{"compound": "monoclinic hafnium dioxide", "space_group": "P2_1/c, no. 14", "system": "complex formed by a substitutional F impurity at the O site and a substitutional Si impurity at the Hf site (FO–SiHf), charge 0, spin 1/2, on the O site with 3 Hf at a mean 2.08 Å, about C1 symmetry, nucleus: O with 3 Hf at 2.08 to 2.18 Å, 2.44 Å from the atom with the most spin", "method": "hybrid DFT (HSE06)", "principal component of A(¹⁷O) with the smallest absolute value [MHz]": -56.9, "¹⁷O principal hyperfine coupling constant (middle by magnitude) [MHz]": -57.1, "¹⁷O principal hyperfine coupling constant (largest in magnitude) [MHz]": -77.3, "core contribution to the ¹⁷O Fermi contact term [MHz]": 4.48}
{"compound": "theta-aluminium oxide", "space_group": "C2/m, no. 12", "system": "complex formed by a substitutional F impurity at the O site and a substitutional Mg impurity at the Al site (FO–MgAl), charge -1, spin 1/2, on the O site with 3 Al at a mean 1.83 Å and the Al site with 6 O at a mean 1.93 Å, about C1 symmetry, nucleus: O with 2 Al at 1.74 to 1.79 Å and 1 Mg at 1.99 Å, 3.46 Å from the atom with the most spin", "method": "hybrid DFT (HSE06)", "remark": "this charge is never the stable one", "principal component of A(¹⁷O) with the smallest absolute value [MHz]": -71.1, "¹⁷O principal hyperfine coupling constant (middle by magnitude) [MHz]": -71.5, "¹⁷O principal hyperfine coupling constant (largest in magnitude) [MHz]": -88.0, "core contribution to the ¹⁷O Fermi contact term [MHz]": 2.97}
{"compound": "monoclinic ZrO2", "space_group": "P21/c", "system": "Ge on Zr's site next to Ti on Zr's site, charge +1, spin 1/2, about C1 symmetry, nucleus: O with 3 Zr at 2.12 to 2.22 Å and 1 Ti at 2.37 Å, 2.51 Å from the atom with the most spin", "method": "hybrid DFT (HSE06)", "remark": "a lower, rearranged state exists", "principal component of A(¹⁷O) with the smallest absolute value [MHz]": -1.87, "¹⁷O principal hyperfine coupling constant (middle by magnitude) [MHz]": -1.94, "¹⁷O principal hyperfine coupling constant (largest in magnitude) [MHz]": -12.3, "core contribution to the ¹⁷O Fermi contact term [MHz]": 2.60}